A neutral Cl-site vacancy in rock salt NaCl (32-atom cell) was studied in DFT (PBE), where its net magnetic moment of the simulation cell (spin only) equals 1 Bohr magnetons and its maximum local spin moment equals 0.131 Bohr magnetons.

Within DFT-LDA, a neutral Zn-site vacancy (site 1 of 2) in hexagonal mercury zinc sulfide HgZn$_{2}$S$_{3}$ (space group #186) (36-atom cell) (remark: doubtful) is found to have a net magnetic moment of the simulation cell (spin only) of 0.469 Bohr magnetons and a maximum local spin moment of 0.092 Bohr magnetons.

A neutral Al-site vacancy in orthorhombic scandium aluminum nitride ScAl$_{2}$N$_{3}$ (space group #71) (30-atom cell) was studied in LAK (remark: doubtful: the moment doesn't fit the electron count, so bands are partly filled on this k-mesh), where its net magnetic moment of the simulation cell (spin only) equals 1.875 Bohr magnetons and its maximum local spin moment equals 0.404 Bohr magnetons.

A neutral I-site vacancy in a sheet of Li$_{4}$OI$_{2}$ (28-atom cell) was studied in DFT (PBEsol) (remark: doubtful), where its net magnetic moment of the simulation cell (spin only) equals 0.111 Bohr magnetons and its maximum local spin moment equals 0.001 Bohr magnetons.

A neutral Cl-site vacancy (site 1 of 2) in rhombohedral CsRbO$_{6}$Cl$_{2}$ (space group #160) (30-atom cell) was studied in PBE+D3(BJ), where its net magnetic moment of the simulation cell (spin only) equals 1 Bohr magnetons and its maximum local spin moment equals 0.378 Bohr magnetons.

A substitutional Bi impurity at the Te site in monoclinic rubidium nickel telluride Rb$_{2}$NiTe$_{2}$ (space group #12) (1 in 14) was studied in DFT (PBE), where its net magnetic moment of the simulation cell (spin only) equals 1 Bohr magnetons and its maximum local spin moment equals 0.263 Bohr magnetons.

Within HSEsol, a neutral Ga-on-Sb antisite defect (next to 2 Al and 2 Ga) in monoclinic Ga$_{7}$AlP$_{6}$Sb$_{2}$ (space group #6) (32-atom cell) (remark: doubtful) is found to have a net magnetic moment of the simulation cell (spin only) of 0.000 Bohr magnetons.

Within PBE+D3(BJ), a neutral Cl-site vacancy in monoclinic NbS$_{2}$Cl$_{2}$ (space group #12) (30-atom cell) is found to have a net magnetic moment of the simulation cell (spin only) of 1 Bohr magnetons and a maximum local spin moment of 0.491 Bohr magnetons.

Within TPSS, a substitutional Co impurity at the Fe site in ε-FeSi (25% Co) (remark: doubtful) is found to have a net magnetic moment of the simulation cell (spin only) of 2.994 Bohr magnetons.

Within PBEsol+U, a substitutional Sb impurity at the Si site (site 1 of 2) in rhombohedral MgZnSi$_{2}$O$_{6}$ (space group #146) (1 in 8) is found to have a net magnetic moment of the simulation cell (spin only) of 0.926 Bohr magnetons and a maximum local spin moment of 0.240 Bohr magnetons.

A neutral Cd vacancy (site 2 of 2) in Cd2HgSe3 (space group P3m1) (24-atom cell) was studied in DFT (PBEsol) (remark: doubtful: the moment doesn't fit the electron count, so bands are partly filled on this k-mesh), where its net magnetic moment of the simulation cell (spin only) equals 0.705 Bohr magnetons and its maximum local spin moment equals 0.062 Bohr magnetons.

A neutral Pb-on-S antisite defect in tetragonal PbAlS$_{2}$F (space group #123) (30-atom cell) was studied in DFT-LDA (remark: doubtful), where its net magnetic moment of the simulation cell (spin only) equals 0.365 Bohr magnetons and its maximum local spin moment equals 0.122 Bohr magnetons.

Within hybrid DFT (HSE06), a substitutional Sn impurity at the Sb site in a sheet of GeBiSbSe$_{4}$ (1 in 4) (remark: doubtful) is found to have a net magnetic moment of the simulation cell (spin only) of 1 Bohr magnetons.

A neutral Sb-site vacancy (next to 3 Al and 1 In) in trigonal In$_{4}$Al$_{2}$P$_{3}$Sb$_{3}$ (space group #156) (36-atom cell) was studied in DFT (PBEsol) (remark: doubtful: the moment doesn't fit the electron count, so bands are partly filled on this k-mesh), where its net magnetic moment of the simulation cell (spin only) equals 0.555 Bohr magnetons and its maximum local spin moment equals 0.037 Bohr magnetons.

Within hybrid DFT (HSE06), a neutral Al-on-Sb antisite defect in monoclinic Al$_{3}$AsSb$_{2}$ (space group #8) (under -1% of biaxial strain in the (001) plane, 30-atom cell) (remark: doubtful) is found to have a net magnetic moment of the simulation cell (spin only) of 0.000 Bohr magnetons.

A neutral H-site vacancy in rhombohedral NaH$_{6}$Al$_{3}$Se$_{2}$O$_{14}$ (space group #166) (26-atom cell) was studied in DFT (PBEsol), where its net magnetic moment of the simulation cell (spin only) equals 1 Bohr magnetons and its maximum local spin moment equals 0.591 Bohr magnetons.